When AgCu₃Pt₈ [P4̄m2, No. 115] is calculated with DFT (PBEsol), the max. Γ phonon freq. (computed cell) is 296.9 1/cm.
We ran hybrid DFT (HSE06) on the (112̄0) face of C₄Hf₂TiW [R3m, No. 160] (thickness t = 6.3 Å) and found that its electronic DOS in a window of about ±0.2 eV centered on the Fermi energy is 0.256 states/eV per atom.
When HfTi3C2 [P-3m1] is calculated with TM, the electronic DOS in a window of about ±0.4 eV centered on the Fermi energy is 0.810 states/eV per atom.
When ordered InTe₀.₂₅Se₀.₃₇₅S₀.₃₇₅ [Cm, No. 8] is calculated with HSE06+D3(BJ), the calculated direct band gap is 1.150 eV and the directionally averaged hole effective mass (harmonic mean) is 0.290 m_e.
We ran hybrid DFT (HSE06) on a substitutional Bi impurity at the Hg site in ordered Mg₀.₅Cd₀.₂₅Hg₀.₂₅Te [P3m1, No. 156] (1 out of 4) and found that its calculated gap between the highest occupied and lowest unoccupied levels is 0.000 eV.
When the (110) face of GaLa₃O [C2/m, No. 12] (thickness t = 12.4 Å) is calculated with SOGGA, the electronic DOS in a window of about ±0.2 eV centered on the Fermi energy is 0.991 states/eV per atom.
We ran DFT (PBEsol) on a sheet of SbSeO [C2] (1 layer) and found that its E_vac − E_VBM is 4.77 eV.
We ran hybrid DFT (HSE06) on a substitutional Pd impurity at the Rh site (4-fold site) in Rh₆Si₄Y [P6̄m2, No. 187] (1 out of 18) and found that its ΔE_sub is 0.25 eV.
When the (100) face of Au₃Cu₂Pd₃ [Immm, No. 71] (thickness t = 3.9 Å) is calculated with hybrid DFT (HSE06) (remark: doubtful: it includes the strain energy of another functional's geometry), the surface energy γ is 1.38 J/m^2.
We ran DFT (PBEsol) on the (11-20) surface of CaLaNi4Ge2 [P-6m2] (4.1 Å film) and found that its electronic DOS in a window of about ±0.2 eV centered on the Fermi energy is 0.875 states/eV per atom.
When a substitutional Ca impurity at the Sc site in IrO₆Sc₃ [R3̄, No. 148] (1 out of 12) is calculated with DFT (r2SCAN), the ΔE_sub is 2.38 eV.
We ran hybrid DFT (HSE06) on the (101̄0) face of Ni₃Zn₂Zr [P3̄m1, No. 164] (thickness t = 3.6 Å) and found that its vacuum work function is 3.32 eV.
We ran B3LYP on a substitutional S impurity at the O site in calcite (calcium carbonate) (1 out of 24) and found that its calculated largest energy gap near the Fermi level is 5.961 eV and its calculated gap between the highest occupied and lowest unoccupied levels is 5.961 eV.
We ran optB88-vdW on a sheet of YSiTe3 [P-31m] (1 layer) and found that its E_vac − E_VBM is 5.82 eV.
We ran HSE06+D3 on a sheet of Sn2S3Se [P-1] (1 layer) and found that its calculated bandgap energy is 2.12 eV.
When the (101̄0) face of IrLaSn [P6̄2m, No. 189] (thickness t = 12.9 Å) is calculated with DFT (r2SCAN), the surface energy γ is 1.14 J/m^2.